When AuAgIn3Sn (Pmm2) is calculated with DFT-LDA, the density of states within about 0.2 eV of the Fermi level is 0.371 states/eV per atom.
We ran LDA (VWN) on Sc2N (P63mc, No. 186) and found that its density of states within about 0.2 eV of the Fermi level is 0.851 states/eV per atom.
When Au2B (P63/mmc, No. 194) is calculated with DFT (PBEsol), the density of states within about 0.2 eV of the Fermi level is 0.320 states/eV per atom.
When Mg2Sc2Pt3 (R-3m, No. 166) is calculated with rSCAN, the density of states within about 0.2 eV of the Fermi level is 0.522 states/eV per atom.
When Y2PtO2 (I4/mmm, No. 139) is calculated with WC (remark: doubtful), the density of states within about 0.2 eV of the Fermi level is 0.006 states/eV per atom.
When Rb2WOCl5 (I4mm, No. 107) (+1.5% axial strain in the [001] direction) is calculated with r2SCAN+D3(BJ), the density of states within about 0.2 eV of the Fermi level is 0.416 states/eV per atom, the energy relative to the unstrained cell is 0.297 meV/atom and the uniaxial stress, positive in tension is 0.277 GPa.
We ran r2SCAN meta-GGA on BaAu2Ga2 (I4/mmm, No. 139) (+2.25% axial strain in the [001] direction) and found that its density of states within about 0.2 eV of the Fermi level is 0.529 states/eV per atom, its energy relative to the unstrained cell is 1.467 meV/atom and its uniaxial stress, positive in tension is 0.836 GPa.
When Ti2WAl3 (Cmmm, No. 65) is calculated with HSEsol+SOC, the density of states within about 0.2 eV of the Fermi level is 0.551 states/eV per atom.
We ran DFT-LDA on HfSnS2Te2 (P-3m1, No. 164) and found that its density of states within about 0.2 eV of the Fermi level is 0.217 states/eV per atom, its shear modulus (Hill average) is 25.56 GPa, its Young's modulus (Hill average) is 64.35 GPa, its elastic constant C11 is 102.8 GPa, its elastic constant C12 is 29.74 GPa and its elastic constant C13 is 26.11 GPa.
We ran OFR2 on Hf2PdH2 (I4/mmm) and found that its density of states within about 0.2 eV of the Fermi level is 0.655 states/eV per atom.
We ran DFT-LDA on TiWSSe3 (P3m1, No. 156) and found that its density of states within about 0.2 eV of the Fermi level is 0.333 states/eV per atom.
We ran DFT (PBEsol) on Cu2Ga2Ge (P-3m1, No. 164) (in the Rh2Ga2Ge lattice) and found that its density of states within about 0.2 eV of the Fermi level is 0.344 states/eV per atom, its Drude plasma energy (mean over directions) is 7.497 eV, its Drude plasma energy (in the basal plane) is 7.503 eV, its Drude plasma energy (along c) is 7.484 eV, its resistivity times mean free path, ρλ (mean over directions) is 9.286 10⁻¹⁶ Ω m² and its resistivity times mean free path, ρλ (in the basal plane) is 9.231 10⁻¹⁶ Ω m².
When BaIrSiO6 (P312) (+1% uniaxial strain along [11-20]) is calculated with DFT (PBEsol), the density of states within about 0.2 eV of the Fermi level is 0.610 states/eV per atom, the spin polarisation near the Fermi level is 28.16 % and the largest spin moment on one atom is 0.553 μB.
We ran HSE06 hybrid DFT on MgZr2Rh (P4mm, No. 99) (+1.5% [110] uniaxial strain, lateral dimensions fixed) and found that its density of states within about 0.2 eV of the Fermi level is 0.383 states/eV per atom, its mean Fermi velocity is 4.872 10⁵ m/s, its energy relative to the unstrained cell is 2.500 meV/atom and its uniaxial stress, positive in tension is 2.558 GPa.
When In2Ga2As3Sb (R3m, No. 160) is calculated with vdW-DF-C09, the density of states within about 0.2 eV of the Fermi level is 0.037 states/eV per atom.
We ran HISS on RhPd (R-3m, No. 166) and found that its density of states within about 0.2 eV of the Fermi level is 0.852 states/eV per atom and its mean Fermi velocity is 6.037 10⁵ m/s.